Computed values

[r²SCAN] PtAg₃Cu₄ (space group No. 25), biaxially strained by +0.75% in the (010) plane: maximum distance from Pt to its first-shell neighbors = 2.839 angstrom, strain perpendicular to the (010) plane = -0.981 %
[r2SCAN+D3(BJ)] TaPtS₄ (space group No. 10), at 2 gigapascals: maximum distance from Pt to its first-shell neighbors = 2.418 angstrom, volumetric change = -4.673 %
[r²SCAN] B19 TiPt (space group No. 51), uniaxial [010] strain of +4.5%: maximum distance from Pt to its first-shell neighbors = 2.910 angstrom, mean transverse strain ε_trans = -1.124 %
[r2SCAN+rVV10] PtTaF6 (space group C2/m), -3.6% biaxial strain in the (100) plane: maximum distance from Pt to its first-shell neighbors = 2.153 angstrom
[GGA-PBEsol] CoPt₃Ni₄ (space group No. 44), biaxially strained by -1% in the (100) plane: maximum distance from Pt to its first-shell neighbors = 2.664 angstrom, strain perpendicular to the (100) plane = 1.288 %
[HSE] Ca2PtO4 (space group Cmmm): maximum distance from Pt to its first-shell neighbors = 2.051 angstrom
[r²SCAN] PtPdGe₂ (space group No. 31), biaxially strained by +1.5% in the (001) plane: maximum distance from Pt to its first-shell neighbors = 3.020 angstrom, strain perpendicular to the (001) plane = -1.532 %
[r²SCAN] Hf₂Pt₃Cu₃ (space group No. 47), at 1.5 gigapascals: maximum distance from Pt to its first-shell neighbors = 2.814 angstrom, volumetric change = -0.770 %
[GGA-PBEsol] MnPt₂Al (space group No. 65) (remark: not the ground state): maximum distance from Pt to its first-shell neighbors = 2.843 angstrom
[r²SCAN] NiPt (space group No. 51), at 9 gigapascals: maximum distance from Pt to its first-shell neighbors = 2.737 angstrom, volumetric change = -3.571 %
[GGA-PBEsol] Fe₃Pt₂PdNi₆ (space group No. 25), at 5 gigapascals: maximum distance from Pt to its first-shell neighbors = 2.653 angstrom, volumetric change = -2.082 %
[r²SCAN] LaPtAu₂ (space group No. 15), uniaxial [100] strain of +2.4%: maximum distance from Pt to its first-shell neighbors = 3.187 angstrom, mean transverse strain ε_trans = -0.889 %
[r²SCAN] V2Pt3 (space group Immm), -1.5% biaxial strain in the (100) plane: maximum distance from Pt to its first-shell neighbors = 2.767 angstrom, strain perpendicular to the (100) plane = 0.937 %
[GGA-PBEsol] Mn₃Co₂PtNi₂ (space group No. 42), biaxially strained by +2.4% in the (001) plane (remark: doubtful): maximum distance from Pt to its first-shell neighbors = 2.566 angstrom, strain perpendicular to the (001) plane = -2.267 %
[r²SCAN] Pt6Cu8SnPb (space group P-1), -1.5% biaxial strain in the (001) plane: maximum distance from Pt to its first-shell neighbors = 2.854 angstrom, strain perpendicular to the (001) plane = 1.724 %
[r²SCAN] Pt₇In₃ (space group No. 12), at 5 gigapascals: maximum distance from Pt to its first-shell neighbors = 2.920 angstrom, volumetric change = -2.290 %